First-principles data

Q: What does optPBE-vdW give for 1T-platinum(IV) selenide (No. 164)?
A: The density of states within about 0.4 eV of the Fermi level is 0.249 states/eV per atom.

Q: What does BEEF-vdW give for a Zn dopant on a Si site (Zn_{Si}) in La₂Ni₂GeSi (No. 99) (site fraction 1/4)?
A: The density of states within about 0.4 eV of the Fermi level is 0.886 states/eV per atom.

Task: estimate the r²SCAN+SOC result for an Au dopant on an Ag site (Au_{Ag}) in Mo₇Ag (No. 12) (site fraction 1/4).
Answer: density of states within about 0.4 eV of the Fermi level 0.669 states/eV per atom

Q: What does mBEEF give for barium cuprate (No. 152)?
A: The density of states within about 0.4 eV of the Fermi level is 0.514 states/eV per atom.

Task: estimate the DFT-LDA result for an Ag dopant on a Cu site (Ag_{Cu}) in Sc₈PdCu₂ (No. 12) (x_Ag = 25%).
Answer: density of states within about 0.4 eV of the Fermi level 1.091 states/eV per atom

Task: estimate the r2SCAN meta-GGA result for AgZn₇Ga₄ (No. 164).
Answer: density of states within about 0.4 eV of the Fermi level 0.257 states/eV per atom

Q: What does r²SCAN+SOC give for a B dopant on a C site (B_{C}) (site 2 of 4) in Ta₂Nb₄MoC₇ (No. 166) (x_B = 4.76%)?
A: The density of states within about 0.4 eV of the Fermi level is 0.375 states/eV per atom.

Q: What does HSE06+D3(BJ) give for HfZrTaTe₆ (No. 8)?
A: The density of states within about 0.4 eV of the Fermi level is 0.354 states/eV per atom.

Task: estimate the DFT-LDA result for La₂RuNi₃Si₄ (No. 115).
Answer: density of states within about 0.4 eV of the Fermi level 0.498 states/eV per atom

Task: estimate the r²SCAN+SOC result for an In dopant on a Pd site (In_{Pd}) in Ca₂PdNi₃As₄ (No. 115) (site fraction 1/4).
Answer: density of states within about 0.4 eV of the Fermi level 0.449 states/eV per atom

Q: What does HSE03 give for a neutral Al vacancy (V_{Al}) (next to 3 Co) in CoCuAl₃ (No. 160) (simulation box of 35 atoms)?
A: The density of states within about 0.4 eV of the Fermi level is 0.333 states/eV per atom, the spin polarisation near the Fermi level is -8.16 %, the net spin moment of the cell is 12.89 μB and the largest spin moment on one atom is 1.888 μB.

Q: What does r2SCAN meta-GGA give for an Ag dopant on a Ti site (Ag_{Ti}) in Ti₂InN MAX phase (site fraction 1/16)?
A: The density of states within about 0.4 eV of the Fermi level is 0.480 states/eV per atom.

Q: What does HSE12s give for a neutral Ca vacancy (V_{Ca}) in Ca₂YAu₃ (No. 65) (simulation box of 24 atoms)?
A: The density of states within about 0.4 eV of the Fermi level is 0.583 states/eV per atom.

Q: What does WC give for a Pb dopant on a Ta site (Pb_{Ta}) (7-fold site) in Ta₃B₄ (No. 71) (site fraction 1/15)?
A: The density of states within about 0.4 eV of the Fermi level is 0.283 states/eV per atom.

Task: estimate the r²SCAN+D3(BJ) result for a Sb dopant on a vanadium site (Sb_{V}) (next to 1 S and 5 Se) in Mo₂V₂S₅Se₃ (No. 6) (site fraction 1/4).
Answer: density of states within about 0.4 eV of the Fermi level 0.398 states/eV per atom, spin polarisation near the Fermi level -2.37 % and largest spin moment on one atom 0.956 μB

Q: What does r²SCAN+SOC give for a neutral Ir vacancy (V_{Ir}) (next to 10 Ir and 2 Ta) in TaIr₇ (No. 225) (simulation box of 32 atoms)?
A: The density of states within about 0.4 eV of the Fermi level is 0.766 states/eV per atom.

Q: What does r²SCAN+D3(BJ) give for SrAgVTe3 (P21/m)?
A: The density of states within about 0.4 eV of the Fermi level is 0.502 states/eV per atom, the spin polarisation near the Fermi level is 76.12 % and the largest spin moment on one atom is 2.419 μB.

Q: What does HISS give for ZrCuAl₂ (No. 12)?
A: The density of states within about 0.4 eV of the Fermi level is 0.220 states/eV per atom.

Q: What does DFT (PBEsol) give for Ti3AuH3 (Pm-3n)?
A: The density of states within about 0.4 eV of the Fermi level is 0.547 states/eV per atom.

Task: estimate the DFT (PBEsol) result for Y2PTe (R-3m).
Answer: density of states within about 0.4 eV of the Fermi level 0.345 states/eV per atom, shear modulus (Hill average) 49.25 GPa, Young's modulus (Hill average) 122.2 GPa, elastic constant C11 141.5 GPa, elastic constant C12 38.45 GPa and elastic constant C13 55.46 GPa

Q: What does DFT-LDA give for Ta2Nb2TiC5 (R3m)?
A: The density of states within about 0.4 eV of the Fermi level is 0.335 states/eV per atom.

Task: estimate the HISS result for a Pd dopant on a Fe site (Pd_{Fe}) in D019 Fe₃Ga (No. 194) (site fraction 1/18).
Answer: density of states within about 0.4 eV of the Fermi level 0.274 states/eV per atom, spin polarisation near the Fermi level -21.09 %, net spin moment of the cell 48.39 μB and largest spin moment on one atom 3.135 μB

Task: estimate the mBEEF result for a Se dopant on a Te site (Se_{Te}) (site 3 of 3) in SnPt₃S₅Te₃ (No. 1) (site fraction 1/6).
Answer: density of states within about 0.4 eV of the Fermi level 0.156 states/eV per atom

Task: estimate the HSE06 hybrid DFT result for a neutral Zn antisite on the Te site (Zn_{Te}) in La₅Zn₂Te (No. 140) (simulation box of 32 atoms).
Answer: density of states within about 0.4 eV of the Fermi level 0.798 states/eV per atom